Simulation summary

Task: estimate the MACE-MPA-0 (machine-learned potential) result for Ta2WMn [P4/mmm].
Answer: formation enthalpy -0.2 eV atom⁻¹

Task: estimate the r2SCAN result for Cs$_{2}$K$_{2}$OsO$_{4}$ (010) [#12] (6.4 Å film).
Answer: highest spin magnetic moment among all atomic sites 0.888 μB

Task: estimate the PET-OMat-S (machine-learned potential) result for Ta2WB2 [P4/mbm].
Answer: C44 223.7 GPa, Voigt-Reuss-Hill Poisson ratio ν$_{VRH}$ 0.223, polycrystalline longitudinal elastic wave velocity v$_{l}$ 5.982 km s⁻¹, polycrystalline shear wave velocity 3.574 km s⁻¹ and θ$_{D}$^el 509.8 K

Q: What does TASK give for a two-dimensional structure of NbPtS$_{2}$Se$_{2}$ [#6] (3 layers) (remark: doubtful)?
A: The electron work function is 5.0 eV.

Q: What does PBEsol give for tungsten at the zirconium position (W$_{\mathrm{Zr}}$) in Hf$_{2}$ZrC$_{3}$ [#2] (1 in 4)?
A: The DOS near E$_{F}$ (about ±0.4 eV) is 0.199 states/eV per atom.

Q: What does PBEsol give for In$_{2}$GaAsSb$_{2}$ (100) [#119] (4.4 Å film)?
A: The IP is 4.8 eV.

Task: estimate the r2SCAN result for Rh$_{15}$IrPt$_{20}$ [#8].
Answer: a 11.65 Å, b-axis length 11.60 Å and cell length c 8.699 Å

Q: What does LDA give for a film, in (10$\bar{1}$0) orientation, of chromium monogermanide (about 12 Å thick, with Pb for the outermost Ge)?
A: The net spin moment is 0.0 μB per atom.

Q: What does HSE06 give for the (10-10) surface of WRh5 [P-62m] (8.1 Å film)?
A: The electron work function is 4.2 eV.

Task: estimate the HISS result for PtPdTe$_{4}$ [#12].
Answer: calculated bandgap energy 0.0 eV

Task: estimate the HSE06 result for Sr$_{2}$SbBr (11$\bar{2}$0) [#166] (9.5 Å film).
Answer: mean nearest-neighbour (NN) spacing 3.140 Å, extent of the slab's atomic coordinates along the surface normal 7.700 Å and closest atom–atom distance 3.111 Å

Task: estimate the rVV10 result for platinum at the copper position (Pt$_{\mathrm{Cu}}$) in chalcopyrite copper aluminum disulfide (1 in 8).
Answer: total spin magnetic moment of the cell 0.997 μB and highest spin magnetic moment among all atomic sites 0.432 μB

Task: estimate the r2SCAN result for C substituting for Ge in SnGeSi6 [Amm2] (1 in 4).
Answer: substitution energy 1.9 eV

Task: estimate the r2SCAN result for the neutral magnesium vacancy (V$_{\mathrm{Mg}}$) in MgPtPdAg [#47] (32-atom cell).
Answer: average outward relaxation of the first-neighbor shell around the defect -0.027 Å and maximum host-atom displacement Δr$_{max}$ 0.099 Å

Q: What does HSE12s give for the (101) surface of Ti2Co2Pd [P4/mbm] (9.3 Å film) (remark: doubtful: it includes the strain energy of another functional's geometry)?
A: The surface energy γ is 2.5 J/m².

Task: estimate the LAK result for strontium at the calcium position (Sr$_{\mathrm{Ca}}$) in tr6-calcium disilicide (1 in 8).
Answer: DOS near E$_{F}$ (about ±0.4 eV) 0.119 states/eV per atom